First-principles data

Formula & Case & Method & Remark & E_vac − E_VBM [eV] \\
\hline
SnBi2Te4 & sheet & WC & - & 5.10 \\
boron nitride & 2D sheet & HSE06 & - & 6.62 \\
ordered HfS₀.₅Se₁.₅ & 2D sheet, +3% in-plane biaxial strain & PBEsol & - & 6.04 \\
W2MoS6 & sheet & PBEsol & - & 5.82 \\
Ge₂SbAlS₅ & 2D sheet & PBE & doubtful & 4.83 \\
Bi₂SeTe₂ & 2D sheet & PBEsol & doubtful & 5.85 \\
WSeTe & 2D sheet, +3% in-plane biaxial strain & PBEsol & doubtful & 4.77 \\
ordered SnGePI₀.₅Br₀.₅ & 2D sheet, +1.5% in-plane biaxial strain & PBE & doubtful & 5.31 \\
Sb₃InSe₂Te₄ & 2D sheet, ΔL/L0 = +1.5% along the in-plane direction orthogonal to a shortest lattice vector, other dimensions clamped & LDA & doubtful & 5.25 \\
ordered AlSe₀.₅S₀.₅ & 2D sheet & PBE & doubtful & 6.04 \\
BiSbTe₃ & 2D sheet & SCAN & - & 5.23 \\
MgMnBr₄ & 2D sheet & PBE & - & 5.87 \\